monoclinic Gd2VO5 [P2_1/c] was studied in r²SCAN+U, where its enthalpy of formation equals -3.35 eV atom⁻¹.
Within LDA against the same mixture relaxed again, Re4OsC [Pmm2] (compare: mixture) is found to have a LDA decomposition energy (compound minus competing-phase mixture) of 25 meV per atom.
Within r2SCAN, BaZnW2Te6 [P-1] is found to have an enthalpy of formation of -0.52 eV atom⁻¹.
orthorhombic Ba2Bi2OSe4 [Pnma] was studied in r2SCAN, where its enthalpy of formation equals -1.44 eV atom⁻¹.
Within LAK, rhombohedral RaBiO3 [R-3] is found to have an average volume per atom of 17.7 Å^3/atom.
AlVMoO4 [Imma] was studied in r²SCAN+U, where its bulk elastic modulus equals 199 GPa.
Within G0W0@r²SCAN (with r²SCAN's spin-orbit coupling added), pyroxene-type BiGaO3 is found to have a calculated spin-orbit-corrected G0W0 minimum direct gap of 3.38 eV and a calculated direct QP gap minus fundamental QP gap (G_0W_0, SOC included) of 0.08 eV.
the tetragonal SmMoRuSi2(112) surface [I-4m2] was studied in PBEsol, where its specific surface energy equals 1.76 J/m².